## Föppl-structure dilithium peroxide, hydrogen interstitial
the study of a defect (r2SCAN, against HSE06's band edges) results
defect's formation energy in mid-gap, under the growth that favours it: 0.57 eV

## CsYZnTe3 [Cmcm], interstitial H
the study of a defect (r2SCAN+rVV10, against HSE06's band edges) results
defect's formation energy in mid-gap, under the growth that favours it: 1.97 eV
formation energy of interstitial H⁺ at the valence-band top: 1.13 eV

## triclinic Re2TeSe3 [P-1], hydrogen interstitial
the study of a defect (r2SCAN+rVV10, against HSE06's band edges) results
defect's formation energy in mid-gap, under the growth that favours it: 1.59 eV

## trigonal MgLi2O2 [P-3m1], fluorine at the oxygen position
the study of a defect (r2SCAN, against HSE06's band edges) results
defect's formation energy in mid-gap, under the growth that favours it: 0.19 eV

## SrAl2Se4 [Cccm], Be on Al's site
the study of a defect (r2SCAN+rVV10, against HSE06's band edges, with one trapped carrier's self-interaction removed) results
defect's formation energy in mid-gap, under the growth that favours it: 0.07 eV

## Ca2NF [I41/amd], interstitial H
the study of a defect (r2SCAN+rVV10, against HSE06's band edges) results
defect's formation energy in mid-gap, under the growth that favours it: 0.81 eV
formation energy of interstitial H⁺ at the valence-band top: -0.61 eV

## monoclinic tantalum oxide phosphate [C2/c], hydrogen interstitial
the study of a defect (r2SCAN, against HSE06's band edges, with one trapped carrier's self-interaction removed) results
defect's formation energy in mid-gap, under the growth that favours it: -0.72 eV

## monoclinic Cu2AgCsS2 [C2/m], hydrogen interstitial
the study of a defect (r2SCAN+rVV10, against HSE06's band edges) results
defect's formation energy in mid-gap, under the growth that favours it: 1.67 eV
formation energy of interstitial H⁺ at the valence-band top: 0.95 eV

## rhombohedral RhAg3Cl6 [R3], hydrogen interstitial
the study of a defect (r2SCAN, against HSE06's band edges) results
defect's formation energy in mid-gap, under the growth that favours it: 1.29 eV

## BaCu2S2 [Pnma], interstitial H
the study of a defect (r2SCAN, against HSE06's band edges) results
defect's formation energy in mid-gap, under the growth that favours it: 2.09 eV

## orthorhombic GaLi3O3 [C2221], hydrogen interstitial
the study of a defect (r2SCAN, against HSE06's band edges) results
defect's formation energy in mid-gap, under the growth that favours it: 0.63 eV

## tetragonal BaRbH3 [P4/nmm], hydrogen vacancy defect
the study of a defect (r2SCAN, against HSE06's band edges, with one trapped carrier's self-interaction removed) results
defect's formation energy in mid-gap, under the growth that favours it: -0.34 eV